According to DFT-LDA, a Pb substitutional on In in beta-indium monoselenide (P63/mmc, No. 194) (1 in 16) (remark: doubtful) has a total spin moment per cell of 0.438 μB and a largest local spin magnetic moment μ_spin of 0.044 μB. According to r²SCAN, a Ga substitutional on Cd in rhombohedral CdMgTe2 (R3m, No. 160) (1 in 7) (remark: doubtful: the moment doesn't fit the electron count, so bands are partly filled on this k-mesh) has a total spin moment per cell of 0.750 μB and a largest local spin magnetic moment μ_spin of 0.181 μB. At the r²SCAN level, a Sb substitutional on Si in β-silicon nitride (1 in 12) shows a total spin moment per cell of 1 μB and a largest local spin magnetic moment μ_spin of 0.223 μB. At the r²SCAN level, Cl substituting for Te (next to 1 Al and 3 Cr) in CuCr4AlTe8 (I-4m2) (1 in 16) (remark: doubtful: the moment doesn't fit the electron count, so bands are partly filled on this k-mesh) shows a total spin moment per cell of 24.89 μB and a largest local spin magnetic moment μ_spin of 3.383 μB.